First-principles data

Compound	System	Functional	Remark	Result
hydroxylated hexagonal La2O3(0001), with 10.0 OH per nm²	tetrakis(dimethylamido)hafnium adsorbed on a full inhibitor layer of butanethiol (bound by BuSH + OH* → C4H9S* + H2O; 5.8 per nm²), 1.20 nm² cell	transition-state theory on optB88-vdW//r²SCAN+rVV10	not checked against measurements; the slab has a lower form; the surface has many forms, and lower ones may exist; with estimated vibrations	log10 of the first-order rate constant for molecular desorption in s⁻¹ at 150 °C 10.2; log10 of the first-order rate constant for molecular desorption in s⁻¹ at 250 °C 11.9; log10 of the first-order rate constant for molecular desorption in s⁻¹ at 350 °C 13.1
bare Cu(111) slab	reaction RuO4 → RuO4* (between the inhibitors) at a full inhibitor layer of butyltrihydroxysilane (bound by Si(nBu)(OH)3 → SiC4H11O3* + ½ H2; 5.4 per nm²), less one molecule per cell,, 1.48 nm² cell, gas at 10 Pa	transition-state theory on rev-vdW-DF2//r²SCAN+rVV10	not checked against measurements; from a constrained structure, not a true saddle; the inhibitors move aside, over an unknown barrier; the reference layer relaxed to a lower form; the top may be a constrained point on the way into the layer; with estimated vibrations	Arrhenius E_a of the reaction from the adsorbed state at 250 °C 0.85 eV; log10 of the surface reaction rate constant relative to the adsorbed state, k in s⁻¹, T = 250 °C 3.7; log10 of the backward rate constant (s⁻¹) at 250 °C 1.7; log10 γ (γ = reaction probability per collision) at 250 °C -6.8
bare Ru(0001) slab	reaction C4H11OSi* + H2 → SiMe3(OMe) + H* at a full inhibitor layer of methoxytrimethylsilane (bound by SiMe3(OMe) → SiC4H11O* + ½ H2; 2.5 per nm²), 1.57 nm² cell	r²SCAN+rVV10	some of the layer's molecules broke further as it was packed	net Bader charge of the reacting C atom at the TS -0.94 e; net Bader charge of the reacting O atom at the TS -1.40 e
methylated amorphous SiO2 (a model of SiOCH), with 2.8 Si-CH3 and 1.4 OH per nm², carrying the product of O-H* + Mo(cht)(CO)3 → O-Mo(CO)3(cht·H)*	reaction Mo(CO)3(cht·H)* + H2 → MoH(CO)3* + cht·H2, 1.45 nm² cell	rev-vdW-DF2//r²SCAN+rVV10	not checked against measurements; a higher saddle may lie on the way; one patch of a glass that a learned potential made; the precursor's own reaction is doubtful; the slab may have a lower form	activation barrier relative to the adsorbed state 1.03 eV; energy of the transition state with respect to the separated reactants 0.96 eV
aminated monoclinic HfO2(001) with 3.8 × 10¹⁴ cm⁻² bridging NH2 and 3.8 × 10¹⁴ cm⁻² bridging OH	reaction O-H* + SiMe3(NMe2) → O-SiMe3* + HNMe2 (SiMe3(NMe2) = (dimethylamino)trimethylsilane), 1.06 nm² cell, gas at 10 Pa	transition-state theory on ωB97M-V//r²SCAN+rVV10	r2SCAN+rVV10 missed its lab check on sticking probabilities; an approximate top, which may be no true saddle; the slab has a lower form; with estimated vibrations	log10 of the surface reaction rate constant relative to the adsorbed state, k in s⁻¹, T = 250 °C -8.8
bare TiN(100) slab	reaction ZrCp(NMe2)3 → Zr(C5H5)(NMe2)2* + NMe2* (ZrCp(NMe2)3 = (cyclopentadienyl)tris(dimethylamido)zirconium) at a full inhibitor layer of aniline (bound by aniline → C6H6N* + ½ H2; 4.5 per nm²), 1.78 nm² cell	optB88-vdW//r²SCAN+rVV10	not checked against measurements; from a constrained structure, not a true saddle; its electronic state is in doubt; the inhibitors move aside, over an unknown barrier	activation barrier relative to the adsorbed state 4.87 eV
a-Al2O3 surface covered with fluorine at 7.2 atoms/nm²	MoCl5 adsorbed on a full inhibitor layer of aniline (bound by aniline → aniline*; 0.9 per nm²), 1.11 nm² cell	optB88-vdW//r²SCAN+rVV10	not checked against measurements; includes a rearrangement of the surface; one patch of a glass that a learned potential made; the slab has a lower form	molecular adsorption energy (negative if bound) -1.07 eV
bare W(110) slab	bis(acetylacetonato)dioxomolybdenum adsorbed on a full inhibitor layer of acetylacetone (enol) (bound by Hacac → C5H7O2* + ½ H2; 2.7 per nm²), 1.48 nm² cell, gas at 10 Pa	transition-state theory on r²SCAN+rVV10	not checked against measurements; with estimated vibrations	log10 of the fractional coverage of physisorbed or chemisorbed intact molecules in equilibrium with the gas at 250 °C, not counting reactions -6.7
wurtzite ZnO(0001) surface hydroxylated with 5.6 OH/nm² at bridging sites	MoF6 adsorbed, 1.08 nm² cell	r²SCAN+rVV10	includes a rearrangement of the surface; the polar slab has an unscreened field	change in the surface-normal dipole moment per cell on adsorption, positive if its positive end is on the vacuum side -1.56 e Å; zero-point energy correction to the adsorption energy 0.09 eV; entropy of adsorption in the harmonic approximation at 250 °C and 1 bar -180 J/(mol K)
Si(100)-2×1:H, with a single H on every dimer atom	reaction Si-H* + Ru(acac)2(CO)2 → Si-Ru(acac)(CO)2* + Hacac (Ru(acac)2(CO)2 = bis(acetylacetonato)dicarbonylruthenium), 2.36 nm² cell, gas at 10 Pa	transition-state theory on ωB97M-V//r²SCAN+rVV10	r2SCAN+rVV10 missed its lab check on sticking probabilities; the saddle may be that of another motion	Arrhenius E_a of the reaction from the adsorbed state at 250 °C 1.53 eV; log10 of the surface reaction rate constant relative to the adsorbed state, k in s⁻¹, T = 250 °C -1.9; log10 of the backward rate constant (s⁻¹) at 250 °C -1.8; log10 γ (γ = reaction probability per collision) at 250 °C -14.9
amorphous MoO3 with an OH density of 4.1 nm⁻², as a model of native Mo oxide	reaction O-H* + MoO2Cl2 → O-MoO2Cl* + HCl at a full inhibitor layer of pyridine (bound by pyridine → C5H4N* + H*; 2.0 per nm²), 1.46 nm² cell	rev-vdW-DF2//r²SCAN+rVV10	not checked against measurements; a structure isn't fully relaxed; from a constrained structure, not a true saddle; its electronic state is in doubt; one patch of a glass that a learned potential made	activation barrier relative to the adsorbed state 0.71 eV
AlN(0001), with NH2 on three in four of the top Al atoms and NH3 on the rest, carrying the product of N-H* + RuCp2 → N-Ru(C5H5)* + CpH	reaction Ru(C5H5)* + H2 → RuH* + CpH, 1.00 nm² cell, gas at 10 Pa	transition-state theory on HSE06-D3(BJ)//r²SCAN+rVV10	not checked against measurements; a structure isn't fully relaxed; the polar slab has an unscreened field; the reference surface relaxed to a lower form	Arrhenius activation energy for desorption of the gaseous product at 250 °C 1.92 eV; log10 of the desorption rate constant of the gaseous product in s⁻¹ at 250 °C -0.5
pristine cubic TaN(100), distorted	H2O adsorbed on a full inhibitor layer of butylphosphonic acid (bound by BuPO3H2 → PC4H10O3* + ½ H2; 5.2 per nm²), 1.54 nm² cell	rev-vdW-DF2//r²SCAN+rVV10	r2SCAN+rVV10 missed its lab check on layers' densities and losses; the ideal slab's distortion is peculiar to this cell; the reference surface relaxed to a lower form	molecular adsorption energy (negative if bound) -0.10 eV
amorphous Si3N4 with 4.3 NH2 and 4.3 NH per nm², carrying the product of CoCp(CO)2 → Co(C5H5)(CO)* + CO	reaction Co(C5H5)(CO)* + H2 → CoH(CO)* + CpH, 1.16 nm² cell	r²SCAN+rVV10	one patch of a glass that a learned potential made; the precursor's own reaction is doubtful; the reference surface relaxed to a lower form; the slab has a lower form	net Bader charge of the reacting Co atom at the TS 0.84 e
bare Ta(110) slab	reaction Ru(EtCp)2 → C14H17Ru* + H* (by C-H scission; Ru(EtCp)2 = bis(ethylcyclopentadienyl)ruthenium), 1.23 nm² cell	r²SCAN+rVV10	not checked against measurements	ΔE, separated reactants → adsorbed products -4.95 eV
bare NiAl(110) slab	reaction Hf(NMe2)4 → C8H23HfN4* + H* (by C-H scission; Hf(NMe2)4 = tetrakis(dimethylamido)hafnium) at a full inhibitor layer of butanethiol (bound by BuSH → C4H9S* + ½ H2; 6.5 per nm²), 0.92 nm² cell, gas at 10 Pa	transition-state theory on optB88-vdW//r²SCAN+rVV10	not checked against measurements; a surface atom is drawn up, over an unknown barrier; crowded by its periodic images; from a constrained structure, not a true saddle; the inhibitors move aside, over an unknown barrier; with estimated vibrations	log10 of the surface reaction rate constant relative to the adsorbed state, k in s⁻¹, T = 250 °C -55.9